Computed values

- Sc2InGaO6 (R3), -1.5% biaxial strain in the (10-10) plane: MACE-MPA-0 (machine-learned potential) strain energy 4.406 meV/atom, half-trace of the in-plane stress tensor (compression negative) -3.996 GPa
- BaSrRuTiO₆ (P4₂/mmc): DFT (PBE) D_calc 6.194 g/cm³, mean nearest-neighbour (NN) spacing 2.139 Å, cell parameter a 5.665 Å, lattice parameter c 7.850 Å
- In₂GaAlO₆ (R3): DFT (PBE) electron effective mass m* 0.22 m_0
- Hf₂ZrNiSi₄ (Pm): optB88-vdW calculated electronic band gap 0.00 eV
- Sr₂HfTiO₆ (P4/mmm), (110)-plane biaxial strain: +3%: DFT (PBEsol) electron effective mass m* 0.68 m_0
- Cu₂CdSnO₄ (C2/m), (001)-plane biaxial strain: -1%: PBEsol+U strain energy 1.932 meV/atom, half-trace of the in-plane stress tensor (compression negative) -2.110 GPa
- Sr₃CoAlO₆ (R3̄c): PBE+U maximum atom-resolved spin moment 0.000 Bohr magnetons
- MoCo₂ (Fd3̄m), (001)-plane biaxial strain: -1.2%: DFT (PBEsol) (remark: doubtful) strain energy 5.144 meV/atom
- Cu2ZnZrSe4 (I-42m): DFT (PBE) (remark: doubtful: it includes the strain energy of another functional's geometry) formation energy per atom -0.63 eV/atom
- InAlN₂ (P3m1): MACE-MPA-0 (machine-learned potential) cell volume per atom 13.2 A^3/atom
- Fe₂SbTe (P6̄m2), +1.6% strain along [0001], no Poisson relaxation: DFT (PBEsol) magnetic moment per atom 0.59 μ_B/atom
- DyFePt₄ (P6̄m2): PET-OMat-S (machine-learned potential) polycrystalline shear modulus in the Voigt-Reuss-Hill approximation 53.56 GPa, Young's modulus (Voigt–Reuss–Hill average) 144.8 GPa, C11 233.9 GPa, C12 116.3 GPa, C13 117.9 GPa, C33 303.4 GPa
- Hg₄SeTe₃ (P3m1): DFT (PBE) bulk modulus K 35 GPa
- Ta₃NbC₄ (C2/m), +1% strain along [001], no Poisson relaxation: r2SCAN meta-GGA average DOS within approximately ±0.2 eV of the Fermi level 0.324 states/eV per atom, strain energy 2.033 meV/atom, uniaxial stress σ (positive in tension) 5.878 GPa
- CeCuGeH (P3̄m1): r2SCAN meta-GGA cell volume per atom 15.5 A^3/atom
- BiSbTe₃, two-dimensional (2D) nanosheet, +1.5% in-plane biaxial strain: DFT (PBEsol) (remark: without LO-TO splitting) top zone-centre optical mode 164 cm^-1